Task: estimate the r²SCAN result for a (310) slab of quadruple perovskite HoCu₃Fe₄O₁₂.
Answer: specific surface energy 1.38 J m-2

Task: estimate the the study of doping limits (r2SCAN, against HSE06's band edges) result for chalcopyrite CuGaSe₂.
Answer: lowest Fermi level attainable by p-type doping, referenced to the VBM -0.33 eV, depth of the n-type pinning level below the bottom of the conduction band 0.43 eV and doping limit (lesser of n-type and p-type) -0.33 eV

Task: estimate the the study of a defect (r2SCAN, against HSE06's band edges) result for a Ga-on-Si substitution (Ga_Si) in tetragonal CdZnSi₂As₄ [I4̄, #82].
Answer: formation energy of the defect with the Fermi level at mid-gap, under growth conditions that favour it -0.07 eV and ΔHf of the defect at EF = E_VBM + Eg/2 on its energetically preferred site, in its most favorable growth limit -0.07 eV

Q: What does r²SCAN give for a (010) slab of orthorhombic tungsten nickel boride (W₂NiB₂) [Immm, #71] (no spin)?
A: The specific surface energy is 3.28 J m-2.

Q: What does r2SCAN+rVV10 give for a (111) slab of monoclinic silver bismuth telluride (Ag₃BiTe₄) [P2/m, #10]?
A: The electron work function is 5.03 eV.

Task: estimate the r²SCAN result for rhombohedral gadolinium bismuth aluminum oxide (Gd₁₆Bi₁₅AlO₄₈) [R3, #146].
Answer: E_form -2.49 eV atom⁻¹

Q: What does r²SCAN give for a (202̄1) slab of hexagonal ZrTaNi₆ intermetallic [P6̄m2, #187] (no spin)?
A: The specific surface energy is 2.47 J m-2.

Task: estimate the DD-r2SCANH with spin-orbit coupling result for triclinic PbZn₁₅Si₈O₃₂ [P1, #1].
Answer: computed bandgap 5.15 eV

Q: What does G0W0 with spin-orbit coupling give for CdAlSbTe [R3m]?
A: The computed bandgap is 1.74 eV.

Task: estimate the r²SCAN result for a (001) slab of orthorhombic magnesium aluminum sulfide (MgAl₂S₄) [Imma, #74].
Answer: VBM depth below vacuum 7.09 eV

Task: estimate the HSE result for Cs8Hg7RuH8F48 [P1].
Answer: computed bandgap 0.27 eV

Task: estimate the r2SCAN+rVV10 result for NaTbZnSe3 [Cmcm] (remark: 4f moments left out).
Answer: total magnetic moment per atom 0.00 μB/atom